Within r2SCAN meta-GGA, an O-site vacancy complexed with a Hf-site vacancy (VO–VHf) in monoclinic HfO2 (space group No. 14) (O site in a shell of 3 Hf, mean radius 2.08 Å, charge states -2 and -3 with net moments of 0 μB and 1 μB respectively, the -3 state being metastable) (remark: from an extrapolated curve; such barriers missed their lab check, and real ones can be far lower) is found to have a Marcus electron-capture barrier, q = -2 of 0.23 eV.

the W/o-Hf0.5Zr0.5O2/W stack in short circuit ((001)-oriented Pca2_1 film, (110)-oriented metal) (8-cation-plane ordered-alloy film, bcc W electrodes strained to the film's in-plane lattice, abrupt monodomain model, P referenced to cubic fluorite, top electrode's interfacial plane replaced by Mo, polarization directed away from the top interface) was studied in r2SCAN+rVV10 (remark: not checked against measurements), where its zero-field OOP polarization of the mid-film geometry (ref. cubic fluorite) equals 58.0 μC/cm2, its D at the film center equals 59.1 μC/cm2, its mid-film strain along the film normal, referenced to bulk with identical in-plane lattice constants equals -0.2 % and its average out-of-plane polar displacement of cations relative to anions in the bulk equals 0.29 Å.

Cu at an interstitial site complexed with N substituting for O (Cu_i–N_O) in α-Al2O3 (charge +2, spin 1, about C1 symmetry, nucleus: Al with 5 O at 1.83 to 1.99 Å and 1 N at 2.03 Å, 3.65 Å from the atom with the most spin) was studied in HSE06 hybrid DFT (remark: the isotropic part lacks core polarization), where its a_iso(²⁷Al) equals 5.53 MHz and its axial part b of the aluminum-27 hyperfine interaction (A∥ = A_iso + 2b) equals 1.66 MHz.

the aqueous reaction S(O)2(OH)(OOH) + H16OSi10 (SMILES O[SiH]1[SiH]2[SiH2][SiH]3[SiH2][SiH]([SiH2]2)[SiH2][SiH]1[SiH2]3) → H2SO4 + H16O2Si10 (SMILES O[SiH]1O[SiH]2[SiH2][SiH]3[SiH2][SiH]([SiH2]2)[SiH2][SiH]1[SiH2]3) (undissociated molecules at 1 mol/L in pure water, no explicit solvent) was studied in LC-ωPBE-D3(BJ)/SMD//B3LYP-D4 (remark: checked against only a few measurements), where its reaction free energy at 25 °C equals -513.2 kJ/mol.

Within r2SCAN meta-GGA, Pt at an interstitial site (Pt_i) in N3 Ta4 (space group No. 139) (rock-salt (B1) derivative with ordered vacancies) (remark: not checked against measurements; the ideal crystal is unstable in this method) is found to have a Pt defect formation energy (reference: elemental bulk Pt) of 4.64 eV.

An O atom (bonded to 1 In and 2 Ga; 3.35 Å from the defect) at interstitial H (charge +1; as a hydroxyl; nearest metals Ga at 2.6 Å, In at 2.7 Å, In at 2.8 Å, In at 2.8 Å and Ga at 3.1 Å) in a-InGaO (In:Ga = 2:1) was studied in r2SCAN meta-GGA (remark: not checked against measurements; a learned potential made the glass; without the cell's charged background, about 0.2 eV higher per unit of positive charge; with the core hole its sign may differ), where its O 1s binding energy shift in the initial-state approximation, relative to the O mean in the pristine film equals -0.27 eV and its initial-state contribution to the O 1s binding energy shift, referenced to the same atom with no defect present equals 0.31 eV.

Within r2SCAN meta-GGA, a Zn atom (bonded to 4 O; 3.93 Å from the defect) at interstitial H (charge +1; as a hydroxyl; nearest metals Zn at 2.4 Å, Zn at 2.5 Å, Zn at 2.5 Å, Zn at 2.7 Å and In at 3.2 Å) in a-InGaZnO (In:Ga:Zn = 1:1:4) (remark: not checked against measurements; a learned potential made the glass; without the cell's charged background, about 0.2 eV higher per unit of positive charge; with the core hole its sign may differ) is found to have a Zn 1s binding energy shift in the initial-state approximation, relative to the Zn mean in the pristine film of 0.08 eV and an initial-state contribution to the Zn 1s binding energy shift, referenced to the same atom with no defect present of 0.30 eV.

an antipolar o-Hf0.5Zr0.5O2 (100) film (Pbca, freestanding, 6 cation layers thick) (hkl relative to a 10.0 Å × 5.2 Å × 5.1 Å cell, alternating Hf and Zr cation planes, unpassivated) was studied in r2SCAN+rVV10 (remark: not checked against measurements; it may have no barrier to the lower form; only metastable), where its surface energy σ (mean of both faces) equals 2.2 J/m², its relative energy with the bulk monoclinic (P21/c) phase set to zero equals 638.0 meV per cation, its relative energy (vs. this slab's lowest-energy structure found) equals 89 meV per cation and its vacuum-level difference ΔE_vac between the two sides (absolute value) equals 0.00 eV.

The ligand transfer F* + Ga(CH3)3 → CH3* + GaF(CH3)2, which hands CH3 to a top Zr atom (originally bonded to 6 F) on β-ZrF4(100) (1.54 nm² cell) was studied in r2SCAN+rVV10, where its ZPE correction to the activation energy from the adsorbed state equals -0.02 eV, its zero-point contribution to the energy of the transition state above the separated reactants equals 0.07 eV, its zero-point correction to the adsorption energy before reaction equals 0.09 eV and its ΔE_ZPE for the reaction, from isolated reactants to isolated products equals -0.02 eV.

Pb on B's site in cubic BAs (space group F-43m) was studied in r2SCAN meta-GGA, where its number of unpaired electrons in the +1 charge state equals 0.0, its number of unpaired electrons in the 0 charge state equals 1 and its μ_Pb in the PAW sphere at defect charge state q = 0 equals 0.04 μ_B.

Within r2SCAN+rVV10, antipolar orthorhombic (Pbca) Hf0.5Zr0.5O2 with La on 9.38% of the cation sites and P on 9.38% of the cation sites (stress-free, one quasi-random Hf13Zr13La3P3O64 cell) is found to have an effective coordination number around P of 4.0, an average bond length of P of 1.562 Å, an effective coordination number around O of 2.7 and an average bond length of O of 2.021 Å.

the decomposition of surface-bound CH3CH2I to surface-bound CH3CHI and H on Rh(111) with 9.9 coadsorbed F atoms per nm² (slab area 1.01 × 10⁻¹⁴ cm² per cell) was studied in harmonic transition-state theory on r2SCAN+rVV10//rev-vdW-DF2 (remark: the same calculation in rev-vdW-DF2 missed its lab check on clean surfaces' barriers; any barrier to entering the layer is left out; the slab's lower magnetic state isn't used), where its log10 of the probability of reaction per impinging gas molecule at 300 °C, provided the layer does not block it equals 0.0.

S diffusion along the coincidence interface of Ru(0001) with N-terminated TiN(111) (matched at 16:13 surface cells, rotated by 13.9°, TiN strained by 0.3% and 0.3%) was studied in RPBE (remark: the same calculation in r2SCAN missed its lab check; an idealized interface), where its Em of the substitutional S–Ru vacancy pair along [2-1-10] equals 1.80 eV and its Em of the substitutional S–Ru vacancy pair along [01-10] equals 1.80 eV.

Within PBEsol at r2SCAN's lattice, Cd on In's site next to N on P's site in zinc-blende InP (space group F-43m) (charge -1, C3v symmetry, local vibrational mode: the highest of 2, 2-fold degenerate) is found to have a harmonic mode frequency ω (64-site supercell, Brillouin zone sampled at one point) of 471 cm-1.

a single Os adatom on diamond(111), with one H on each top C atom was studied in HSE06//r2SCAN+rVV10 (remark: the same calculation in r2SCAN+rVV10 missed its lab check on barriers; the adatom is metastable, as it's lower once it enters or rearranges the surface; it may sink or react before it hops; it has partly or wholly broken a bond of the surface; assumes that the spin changes freely along the path), where its hopping barrier along the easiest diffusion direction equals 0.629 eV.

A Ga atom (bonded to 5 O; 2.55 Å from the defect) at an O vacancy holding one H (charge +1; as H on metal; the missing O was bonded to 1 In, 1 Ga and 1 Zn; nearest metals Zn at 1.8 Å, In at 2.0 Å, Ga at 2.5 Å, Ga at 3.3 Å and In at 3.7 Å) in amorphous InGaZnO4 (cooled at 3 K/ps) was studied in r2SCAN meta-GGA (remark: not checked against measurements; a learned potential made the glass; without the cell's charged background, about 0.2 eV higher per unit of positive charge; with the core hole its sign may differ), where its Ga 1s binding energy shift in the initial-state approximation, relative to the Ga mean in the pristine film equals 0.12 eV and its initial-state contribution to the Ga 1s binding energy shift, referenced to the same atom with no defect present equals 0.24 eV.

An O atom (in MoO2; bonded to Mo) of the adsorbed product of the step MoO2Cl* → MoO2* + Cl* (earlier: MoO2Cl2 dissociates at its bond to Cl) on Ge(100)-p(2×2) (clean, buckled dimers) (coverage = 0.78/nm2) was studied in HSE06 ΔSCF on r2SCAN+rVV10 geometries (remark: not checked against measurements; the product may have lower forms; less sure, as electrons probably drifted into a level that the hole pulls down), where its O 1s BE shift (reference: O attached to Mo in MoO2Cl2 vapor) equals -3.76 eV.

Within HISS, an O vacancy with added 2 H near the interface of Si4O5N2 on Si(001) (1.5 Å into the amorphous Si4O5N2 from interface 1) (remark: one site in one model; one charge is only metastable; its depth differs with its charge; the same calculation in HSE06 missed its lab check) is found to have an energy of the +1/0 charge transition level above the valence-band maximum of silicon of -1.33 eV.

the gas-phase ligand exchange Ga(C2H5)3 + SiH3N(CH3)2 → Ga(N(CH3)2)(C2H5)2 + SiH3CH2CH3 was studied in ωB97X-D3(BJ), where its ΔS of reaction at 1 bar and 298 K equals -2.8 J/(mol K) and its ZPE correction to ΔH_rxn equals 2.8 kJ/mol.

Within LAK on r2SCAN geometries, a Zn atom (bonded to 4 O; 3.21 Å from the defect) at an O vacancy holding one H (charge -1; as H on metal; the missing O was bonded to 1 Ga and 2 Zn; nearest metals Zn at 1.4 Å, Ga at 1.6 Å, Zn at 2.3 Å, Zn at 3.2 Å and Zn at 3.3 Å) in a-GaZnO (Ga:Zn = 1:2) (remark: such values missed their lab check; a learned potential made the glass; metals trap two of the electrons, and in HSE06 such forms are almost never as stable as charge +1) is found to have a ⁶⁷Zn NMR quadrupolar coupling parameter C_Q of 19.1 MHz.

Within LC-ωPBE-D3(BJ)/SMD//B3LYP-D4, H3PO4-mediated Ga–P bond scission in the GaP model cluster Ga(OH)2(H2O)-PH2 in water (microsolvated by 2 extra waters, 1 mol/L etchant, metal binds the entering ligand first) (remark: this method missed its lab check; includes the metal's uptake of water; the metal may hold too few waters) is found to have a Gibbs free energy of association of the separated reactants into the reactant complex at 25 °C of -27.1 kJ/mol, a ΔG of TS1 for Ga-O bond formation at 25 °C with respect to the separate reactants of 6.1 kJ/mol, a Gibbs energy change at 25 °C from the separated reactants to the first intermediate (bond uncleaved, metal bearing a new group other than water) of -46.2 kJ/mol, a free energy of the second transition state (2 hydrogen transfers) with respect to the isolated reactants at 25 °C of 5.4 kJ/mol, a G_rel of intermediate 2 after coordination of a new non-water ligand to the metal and before bond cleavage (25 °C, reference: separated reactants) of -27.1 kJ/mol and a relative Gibbs energy of the post-reaction complex (25 °C, separated reactants as zero) of -33.7 kJ/mol.

The reaction H2S(g) → S(surface) + H2(g) on rearranged bare C54-TiSi2(001) carrying 3.8 adsorbed S per nm² (periodic surface cell, 1.57 nm² in area) was studied in RPBE//r2SCAN+rVV10 (remark: not checked against measurements; a rebuilt layer, which a real surface needn't reach), where its ΔEr averaged over coverage from 0 to this value equals -1.50 eV.

Within r2SCAN+rVV10//rev-vdW-DF2, the reaction SiH3CH3* → CH3* + SiH3* on Si-terminated MnP-type RhSi(011) (axes b < a < c) precovered with 20.2 Rh per nm² (1.58 nm² cell) (remark: the same calculation in rev-vdW-DF2 missed its lab check on clean surfaces' barriers; the path may rise further; only an estimate, as no saddle converged; further bonds break past the saddle) is found to have a reverse Ea relative to isolated adsorbed products of 1.63 eV and an apparent activation energy relative to the gas-phase reactant of -1.47 eV.

Within ωB97X-D3(BJ), an intermediate of the gas-phase ligand exchange Ir(Me-amd)(CO)2 + AlCl3 → IrCl(CO)2 + Al(Me-amd)Cl2 (singlet, with both the old and the new bonds; Me-amd: N,N'-dimethylacetamidinate) is found to have a molar entropy at 298 K and 1 bar referenced to the isolated reactants of -197.2 J/(mol K), an iridium–aluminum interatomic distance for the additional bond joining the reactants of 2.93 Å, a Mayer bond order of the extra iridium–aluminum bond connecting the two reactant fragments of 0.15 and a sum of Hirshfeld atomic charges Σq over the fragment from reactant 1 of 0.21 e.